SCAN+rVV10 predicts that a neutral Ti-on-Ca antisite in Ca2TiO4 in Fddd (28-atom cell, from the pure elements) (remark: doubtful: it includes the strain energy of another functional's geometry) has a defect formation enthalpy ΔHf of 2.73 eV. GGA-PBEsol gives neutral V(P) (site 1 of 8) in gallium aluminum phosphide (Ga7AlP8) in R3m, rhombohedral (48-atom supercell, referenced to the pure elements) a defect formation enthalpy ΔHf of 3.45 eV. MACE-MPA-0+D3(BJ) (machine-learned potential) gives neutral V(Sb) (site 1 of 5) in Ga6PSb5 in P3m1, trigonal (36-atom supercell, referenced to the pure elements) a defect formation enthalpy ΔHf of 2.19 eV. vdW-DF2 predicts that a neutral Sc vacancy (site 2 of 3) in MgSc5Pt4 in P4/mmm (40-atom cell, from the pure elements) (remark: doubtful: it includes the strain energy of another functional's geometry) has a defect formation enthalpy ΔHf of 1.25 eV. GGA-PBEsol predicts that neutral Y(Sr) in Sr-Mg-Y compound SrMg2Y in P4/mmm, tetragonal (32-atom supercell, referenced to the pure elements) has a defect formation enthalpy ΔHf of 0.14 eV. r2SCAN+D3(BJ)-ATM predicts that neutral V(Se) (site 2 of 3) in barium titanium selenide (Ba2TiSe4) in P2_1/m, monoclinic (28-atom supercell, referenced to the pure elements) (remark: doubtful: it includes the strain energy of another functional's geometry) has a defect formation enthalpy ΔHf of 4.17 eV. rev-vdW-DF2 gives neutral Ti(Si) (next to 2 Si, 4 Ta and 2 V) in titanium tantalum vanadium silicide (TiTa2VSi8) in C2, monoclinic (36-atom supercell, referenced to the pure elements) (remark: doubtful: it includes the strain energy of another functional's geometry) a defect formation enthalpy ΔHf of -0.06 eV. HSE predicts that neutral V(N) (site 3 of 3) in indium aluminum nitride (In2Al3N5) in I-4m2, tetragonal (50-atom supercell, referenced to the pure elements) (remark: doubtful: it includes the strain energy of another functional's geometry) has a defect formation enthalpy ΔHf of 3.36 eV. GGA-PBEsol gives neutral Ti(Bi) in Ti-Cu-Bi compound Ti4CuBi2 in C2/c, monoclinic (28-atom supercell, referenced to the pure elements) a defect formation enthalpy ΔHf of 1.61 eV. r²SCAN predicts that neutral Sn(Pd) in Ca-Rh-Pd-Sn compound Ca2RhPdSn4 in Amm2, orthorhombic (32-atom supercell, referenced to the pure elements) has a defect formation enthalpy ΔHf of 2.23 eV. r2SCAN+D3(BJ) gives a neutral As-on-P antisite (site 2 of 3) in InGa6P3As4 in R3m (42-atom cell, from the pure elements) (remark: doubtful: it includes the strain energy of another functional's geometry) a defect formation enthalpy ΔHf of 0.18 eV. MACE-MPA-0 (machine-learned potential) gives neutral V(Cu) (next to 7 Al and 3 Cu) in Zr-Cu-Al compound ZrCu5Al7 in C2, monoclinic (26-atom supercell, referenced to the pure elements) a defect formation enthalpy ΔHf of 1.02 eV. r2SCAN+SOC gives neutral V(S) (next to 2 Cu and 2 Pt) in CuPtPS2 in Cmc2_1, orthorhombic (30-atom supercell, referenced to the pure elements) (remark: doubtful: it includes the strain energy of another functional's geometry) a defect formation enthalpy ΔHf of 2.32 eV. HSE06+D3(BJ) gives neutral V(F) (site 3 of 3) in palladium fluoride (PdF5) in C2/c, monoclinic (36-atom cell, Pd-rich growth conditions) (remark: doubtful: it includes the strain energy of another functional's geometry) a defect formation enthalpy ΔHf of -0.80 eV. GGA-PBEsol predicts that a neutral Zn vacancy (site 1 of 7) in CdZn7SeTe7 in P1 (32-atom cell, from the pure elements) has a defect formation enthalpy ΔHf of 2.15 eV. r²SCAN gives a neutral Hf vacancy (14-fold site) in Hf3Rh4In in R-3m (32-atom cell, from the pure elements) a defect formation enthalpy ΔHf of 2.48 eV. r²SCAN predicts that a neutral Sc vacancy (site 3 of 3) in Y2Sc3InN6 in Pmm2 (24-atom cell, from the pure elements) has a defect formation enthalpy ΔHf of 9.14 eV. BEEF-vdW gives neutral V(Ag) in Pt-Ag compound Pt3Ag2 in R-3m, rhombohedral (35-atom cell, Pt-rich growth conditions) (remark: doubtful: it includes the strain energy of another functional's geometry) a defect formation enthalpy ΔHf of 0.51 eV. DFT-LDA gives a neutral Pb vacancy in PbSeO4 in P21/c (24-atom cell, from the pure elements) (remark: doubtful: it includes the strain energy of another functional's geometry) a defect formation enthalpy ΔHf of 6.38 eV. r2SCAN+rVV10 gives neutral Cu(i) in magnesium tin zinc oxide (MgSn3Zn2O6) in Cm, monoclinic (24-atom supercell, referenced to the pure elements) (remark: doubtful: a label or description may not fit the structure that was computed) a defect formation enthalpy ΔHf of 2.66 eV. DFT-LDA gives neutral V(Te) (site 5 of 5) in Sn3Pb4Se2Te5 in Cm, monoclinic (42-atom supercell, referenced to the pure elements) a defect formation enthalpy ΔHf of 2.22 eV. r²SCAN gives neutral Na(i) in sodium bismuth zirconium oxide (NaBiZr2O6) in C2/m, monoclinic (30-atom supercell, referenced to the pure elements) a defect formation enthalpy ΔHf of -0.08 eV. r²SCAN predicts that neutral Ar(i) in titanium nitride (Ti3N) in P6_322, hexagonal (24-atom cell, N-rich growth conditions) has a defect formation enthalpy ΔHf of 6.48 eV. MACE-MPA-0 (machine-learned potential) gives neutral Ag(Ca) in calcium silver silicide (CaAg2Si2) in I4/mmm, tetragonal (25-atom supercell, referenced to the pure elements) a defect formation enthalpy ΔHf of 3.09 eV.